Calculated properties

Calculations on Cs3RbCu2AsP (Pm) with vdW-DF2 yield a formation energy of -0.53 eV per atom. Calculations on InBPAs (Pmm2) with PET-OMAD-S (machine-learned potential) yield a bulk modulus of 89 GPa. Calculations on CsLiSnBr2Cl4 (C2) with HSE06+BSE yield a binding energy of the lowest direct exciton of 2.078 eV and an energy of the lowest bright exciton of 2.596 eV. Calculations on Mg2SeTe (R-3m) (-2.4% biaxial strain in the (0001) plane, other dimensions held) with r2SCAN yield an energy relative to the unstrained cell of 12.67 meV/atom and a mean in-plane stress, positive in tension of -3.805 GPa. With TASK, we obtain for Cu2GaBSe4 (I-4) a mean electron effective mass of 0.17 electron masses. Calculations on BaSr5Si2O10 (Fmm2) (-3.6% biaxial strain in the (001) plane) with SOGGA11 yield a mean electronic relative permittivity of 3.569 and a long-wavelength refractive index (mean over directions) of 1.889. With SevenNet-0 (machine-learned potential), we obtain for Mg3ZnSe4 (I-42m) an elastic constant C44 of 26.52 GPa, a Poisson's ratio (Hill average) of 0.332, a longitudinal speed of sound in a polycrystal of 4.512 km/s, a transverse speed of sound in a polycrystal of 2.262 km/s and an elastic Debye temperature of 254.6 K. Calculations on Cu3Ga3SiSe8 (P-4) with PET-OMAD-S (machine-learned potential) yield a lowest optical phonon at the zone centre (negative if imaginary) of 57.09 cm⁻¹.